First-principles data

Compound; System; Functional; Remark; Initial-state Ga 1s core-level binding energy shift relative to the Ga average in the defect-free film [eV]; Ga 1s binding energy shift in the initial-state approximation, relative to the same atom without the defect [eV]
a-InGaZnO4 (cooling rate 270 K/ps); "Ga atom (bonded to 4 O; 3.01 Å from the defect) at interstitial H (charge +1; as a hydroxyl; nearest metals Zn at 2.5 Å, Zn at 2.5 Å, In at 2.7 Å, Ga at 3.0 Å and Ga at 3.0 Å)"; r2SCAN; "not checked against measurements; a learned potential made the glass; without the cell's charged background, about 0.2 eV higher per unit of positive charge; with the core hole its sign may differ"; -0.12; 0.14
amorphous In-Ga-Zn oxide (In:Ga:Zn = 1:4:1); "Ga atom (bonded to 4 O; 3.57 Å from the defect) at an O vacancy holding two H (charge +2; as one H on metal and a hydroxyl; the missing O was bonded to 1 In and 2 Ga; nearest metals Ga at 1.6 Å, Ga at 2.0 Å, In at 2.6 Å, Ga at 3.2 Å and Ga at 3.3 Å)"; r2SCAN; "not checked against measurements; a learned potential made the glass; without the cell's charged background, about 0.2 eV higher per unit of positive charge; with the core hole its sign may differ"; 0.48; 0.16
amorphous InGaZnO_x (In/Ga/Zn molar ratio 4/2/3); "Ga atom (bonded to 4 O; 2.51 Å from the defect) at interstitial H (charge -1; as a hydroxyl; nearest metals Zn at 2.3 Å, Ga at 2.5 Å, Zn at 2.6 Å, In at 2.8 Å and Zn at 2.9 Å)"; r2SCAN; "not checked against measurements; a learned potential made the glass; it may ionize in a larger cell; metals trap two of the electrons, and in HSE06 such forms are almost never as stable as charge +1; includes a lasting rearrangement of the glass; without the cell's charged background, about 0.2 eV higher per unit of positive charge; with the core hole its sign may differ"; 0.21; 0.11
amorphous ternary oxide containing indium and gallium in a mole ratio of 1 to 2; "Ga atom (bonded to 5 O; 2.33 Å from the defect) at interstitial H (charge -1; as a hydroxyl; nearest metals Ga at 2.3 Å, Ga at 2.6 Å, Ga at 2.7 Å, In at 2.8 Å and Ga at 3.1 Å)"; r2SCAN; "not checked against measurements; a learned potential made the glass; metals trap two of the electrons, and in HSE06 such forms are almost never as stable as charge +1; includes a lasting rearrangement of the glass; without the cell's charged background, about 0.2 eV higher per unit of positive charge; with the core hole its sign may differ"; 0.19; -0.18
amorphous InGaZnO_x (In/Ga/Zn molar ratio 10/1/1); "Ga atom (with a share of the trapped electrons; neighbours O at 1.84, 1.89 and 1.92 Å; nearest metal In at 2.57 Å; 2.71 Å from the defect) at interstitial H (charge -1; as a hydroxyl; nearest metals In at 2.6 Å, Ga at 2.7 Å, In at 2.7 Å, In at 3.1 Å and Zn at 3.2 Å)"; r2SCAN; "not checked against measurements; a learned potential made the glass; metals trap two of the electrons, and in HSE06 such forms are almost never as stable as charge +1; includes a lasting rearrangement of the glass; without the cell's charged background, about 0.2 eV higher per unit of positive charge; with the core hole its sign may differ"; 0.25; 0.40
amorphous InGaZnO_x (In/Ga/Zn molar ratio 3/1/1); "Ga atom (bonded to 4 O; 3.78 Å from the defect) at interstitial H (charge -1; as a hydroxyl; nearest metals Ga at 2.5 Å, In at 2.7 Å, In at 3.0 Å, In at 3.0 Å and In at 3.3 Å)"; r2SCAN; "not checked against measurements; a learned potential made the glass; it may ionize in a larger cell; metals trap two of the electrons, and in HSE06 such forms are almost never as stable as charge +1; includes a lasting rearrangement of the glass; without the cell's charged background, about 0.2 eV higher per unit of positive charge; with the core hole its sign may differ"; 0.13; 0.00
amorphous InGaZnO_x (In/Ga/Zn molar ratio 1/3/2); "Ga atom (neighbours O at 1.80, 1.81 and 1.81 Å; H at 1.72 Å; nearest metal Zn at 2.97 Å; 1.72 Å from the defect) at an O vacancy holding one H (charge -1; as H on metal; the missing O was bonded to 2 In, 1 Ga and 1 Zn; nearest metals Ga at 1.8 Å, In at 1.9 Å, Zn at 2.6 Å, In at 3.0 Å and Ga at 3.6 Å)"; r2SCAN; "not checked against measurements; a learned potential made the glass; it may ionize in a larger cell; metals trap two of the electrons, and in HSE06 such forms are almost never as stable as charge +1; without the cell's charged background, about 0.2 eV higher per unit of positive charge; with the core hole its sign may differ"; 0.32; 0.72
amorphous InGaZnO_x (In/Ga/Zn molar ratio 3/1/2); "Ga atom (bonded to 4 O; 3.55 Å from the defect) at an O vacancy holding one H (charge -1; as H on metal; the missing O was bonded to 3 In; nearest metals In at 1.5 Å, In at 2.2 Å, Ga at 2.5 Å, In at 2.7 Å and In at 3.5 Å)"; r2SCAN; "not checked against measurements; a learned potential made the glass; it may ionize in a larger cell; metals trap two of the electrons, and in HSE06 such forms are almost never as stable as charge +1; includes a lasting rearrangement of the glass; without the cell's charged background, about 0.2 eV higher per unit of positive charge; with the core hole its sign may differ"; 0.10; 0.11
amorphous InGaZnO_x (In/Ga/Zn molar ratio 3/2/1); "Ga atom (bonded to 5 O; to 6 O without the defect; 2.83 Å from the defect) at interstitial H (charge -1; as H on metal; nearest metals Ga at 1.8 Å, In at 2.0 Å, Zn at 2.4 Å, In at 2.5 Å and Ga at 2.8 Å)"; r2SCAN; "not checked against measurements; a learned potential made the glass; usually not the lowest form at this charge; includes a lasting rearrangement of the glass; without the cell's charged background, about 0.2 eV higher per unit of positive charge; with the core hole its sign may differ"; 0.04; 0.31
amorphous InGaZnO_x (In/Ga/Zn molar ratio 1/1/2); "Ga atom (with a share of the trapped electrons; neighbours O at 1.86, 1.93 and 1.99 Å; nearest metal Zn at 2.39 Å; 4.5 Å from the defect) at an O vacancy holding one H (charge -1; as H on metal; the missing O was bonded to 1 Ga and 2 Zn; nearest metals Zn at 1.6 Å, Zn at 1.9 Å, Ga at 2.0 Å, Zn at 2.9 Å and Ga at 3.3 Å)"; r2SCAN; "not checked against measurements; a learned potential made the glass; it may ionize in a larger cell; metals trap two of the electrons, and in HSE06 such forms are almost never as stable as charge +1; without the cell's charged background, about 0.2 eV higher per unit of positive charge; with the core hole its sign may differ"; -0.18; 0.10
amorphous Ga2O3; "Ga atom (bonded to 4 O; to 5 O without the defect; 3.10 Å from the defect) at interstitial H (charge -1; as a hydroxyl; nearest metals Ga at 2.0 Å, Ga at 2.5 Å, Ga at 2.5 Å, Ga at 3.1 Å and Ga at 3.7 Å)"; r2SCAN; "not checked against measurements; a learned potential made the glass; metals trap two of the electrons, and in HSE06 such forms are almost never as stable as charge +1; without the cell's charged background, about 0.2 eV higher per unit of positive charge; with the core hole its sign may differ"; -0.18; -0.17
amorphous ternary oxide containing gallium and zinc in a mole ratio of 2 to 1; "Ga atom (bonded to 5 O; 2.43 Å from the defect) at interstitial H (charge +1; as a hydroxyl; nearest metals Ga at 2.4 Å, Ga at 2.5 Å, Zn at 2.8 Å, Zn at 2.9 Å and Zn at 3.3 Å)"; r2SCAN; "not checked against measurements; a learned potential made the glass; includes a lasting rearrangement of the glass; without the cell's charged background, about 0.2 eV higher per unit of positive charge; with the core hole its sign may differ"; -0.32; 0.34
amorphous ternary oxide containing indium and gallium in a mole ratio of 1 to 1; "Ga atom (bonded to 5 O; 3.76 Å from the defect) at interstitial H (charge -1; as H on metal; nearest metals Ga at 1.6 Å, In at 1.8 Å, Ga at 3.3 Å, In at 3.3 Å and In at 3.5 Å)"; r2SCAN; "not checked against measurements; a learned potential made the glass; usually not the lowest form at this charge; includes a lasting rearrangement of the glass; without the cell's charged background, about 0.2 eV higher per unit of positive charge; with the core hole its sign may differ"; -0.53; -0.13
amorphous InGaZnO_x (In/Ga/Zn molar ratio 2/1/3); "Ga atom (bonded to 4 O; to 5 O without the defect; 3.24 Å from the defect) at an O vacancy (charge +2; the missing O was bonded to 1 In, 1 Ga and 2 Zn; nearest metals Zn at 1.8 Å, In at 2.1 Å, Zn at 2.5 Å, Ga at 2.7 Å and Zn at 3.1 Å)"; r2SCAN; "not checked against measurements; a learned potential made the glass; includes a lasting rearrangement of the glass; without the cell's charged background, about 0.2 eV higher per unit of positive charge; with the core hole its sign may differ"; 0.26; 0.22
amorphous In-Ga-Zn oxide (In:Ga:Zn = 2:3:1); "Ga atom (bonded to 4 O; 3.59 Å from the defect) at interstitial H (charge -1; as H on metal; nearest metals Zn at 1.6 Å, Ga at 1.9 Å, Zn at 2.3 Å, Ga at 2.8 Å and Ga at 3.0 Å)"; r2SCAN; "not checked against measurements; a learned potential made the glass; usually not the lowest form at this charge; without the cell's charged background, about 0.2 eV higher per unit of positive charge; with the core hole its sign may differ"; -0.18; -0.09
amorphous InGaZnO_x (In/Ga/Zn molar ratio 5/1/3); "Ga atom (with a share of the trapped electrons; neighbours O at 1.84, 1.91 and 1.92 Å; nearest metal In at 2.84 Å; 1.83 Å from the defect) at an O vacancy (charge 0; the missing O was bonded to 2 In, 1 Ga and 1 Zn; nearest metals Ga at 1.8 Å, In at 2.1 Å, In at 2.1 Å, Zn at 2.5 Å and Ga at 3.5 Å)"; r2SCAN; "not checked against measurements; a learned potential made the glass; with the core hole its sign may differ"; 0.37; 0.18